[vdW-DF2] orthorhombic cadmium mercury selenide CdHg₂Se₃ (space group Cmc2₁, No. 36): mixing energy relative to CdSe and HgSe in the P63mc structure = -5.460 meV/atom